Computed values

Compound & System & Method & Remark & Oxygen-17 quadrupolar coupling C_Q [MHz] & EFG asymmetry parameter η \\
\hline
a-InGaO (In:Ga = 1:5) & O atom (bonded to 3 Ga; 3.03 Å from the defect) at an O vacancy with one H 2.2 Å away (charge -1; as H on metal; the missing O was bonded to 3 Ga; the metals nearest to the vacant site are Ga at 1.5 Å, Ga at 1.6 Å, Ga at 2.2 Å, In at 3.2 Å and Ga at 3.4 Å) & r2SCAN & such values missed their lab check; a learned potential made the glass; metals trap two of the electrons, and in HSE06 such forms are almost never as stable as charge +1 & 4.82 & 0.30 \\